| compound | symmetry | case | method | remark | result |
|---|---|---|---|---|---|
| SnS3 | P4/nmm | - | DFT (r2SCAN) | doubtful | D(E) averaged from about 0.2 eV below to about 0.2 eV above EF 0.271 states/eV per atom |
| Nb₃CrN₃ | Immm, orthorhombic | - | DFT (PBEsol) | - | D(E) averaged from about 0.2 eV below to about 0.2 eV above EF 0.486 states/eV per atom; spin polarisation of the electronic states near the Fermi level 20.37 %; maximum local spin moment 0.798 μ_B |
| TiAl₂ | Cmmm, orthorhombic | - | optB86b-vdW | - | D(E) averaged from about 0.2 eV below to about 0.2 eV above EF 0.438 states/eV per atom |
| Pt₃Ni₄Sn | C2/m, monoclinic | - | DFT (r2SCAN) | - | D(E) averaged from about 0.2 eV below to about 0.2 eV above EF 1.207 states/eV per atom |
| Mg₇Zn | P-6m2, hexagonal | +1% [1-100] uniaxial strain, lateral dimensions fixed | DFT (r2SCAN) | doubtful | D(E) averaged from about 0.2 eV below to about 0.2 eV above EF 0.288 states/eV per atom |
| Cu₄LiAl | C2/m, monoclinic | [001] axis strained uniaxially by +2% | hybrid DFT (HSE06) | - | D(E) averaged from about 0.2 eV below to about 0.2 eV above EF 0.240 states/eV per atom |
| NiAs-type PtSn | P63/mmc | - | DFT (LDA) | - | D(E) averaged from about 0.2 eV below to about 0.2 eV above EF 0.385 states/eV per atom; ⟨vF⟩ 9.293 10⁵ m/s |
| MoCo₅Si₄ | P4/mmm, tetragonal | constrained to the MoRu₅Si₄ lattice | DFT (r2SCAN) | - | D(E) averaged from about 0.2 eV below to about 0.2 eV above EF 0.343 states/eV per atom; spin polarisation of the electronic states near the Fermi level 19.81 %; maximum local spin moment 1.118 μ_B |
| AlB2-type ZrB₂ | - | -3% [1-100] uniaxial strain, lateral dimensions fixed | DFT (PBEsol) | - | D(E) averaged from about 0.2 eV below to about 0.2 eV above EF 0.099 states/eV per atom; strain-induced change in total energy 17.59 meV/atom; uniaxial stress (tension positive) -19.30 GPa |
| V3Co2Pt | P4/mmm | on the lattice of V3Rh2Pt | DFT (PBEsol) | - | D(E) averaged from about 0.2 eV below to about 0.2 eV above EF 1.218 states/eV per atom; modulus of rigidity (Hill average) 77.39 GPa; Hill Young's modulus EH 200.1 GPa; elastic stiffness c11 315.8 GPa; elastic stiffness c12 72.40 GPa; elastic stiffness c13 99.50 GPa |
| EuZnIn | Imm2 | - | hybrid DFT (HSE06) | - | D(E) averaged from about 0.2 eV below to about 0.2 eV above EF 0.297 states/eV per atom; spin polarisation of the electronic states near the Fermi level 29.84 %; maximum local spin moment 7.040 μ_B |
| La2Ni4AuSi3 | P-4m2 | - | hybrid DFT (HSE06) | - | D(E) averaged from about 0.2 eV below to about 0.2 eV above EF 0.476 states/eV per atom |
| W | - | - | rSCAN | - | D(E) averaged from about 0.2 eV below to about 0.2 eV above EF 0.444 states/eV per atom; ⟨vF⟩ 8.234 10⁵ m/s |
| Ti₂IrPtNi₂Al₂ | P-4m2, tetragonal | - | hybrid DFT (HSE06) | - | D(E) averaged from about 0.2 eV below to about 0.2 eV above EF 0.574 states/eV per atom |
| Y₃ZrO | Pm-3m, cubic | - | r2SCAN+SOC | - | D(E) averaged from about 0.2 eV below to about 0.2 eV above EF 1.219 states/eV per atom |
| NiGeOS | P4/nmm, tetragonal | - | DFT (r2SCAN) | - | D(E) averaged from about 0.2 eV below to about 0.2 eV above EF 0.476 states/eV per atom |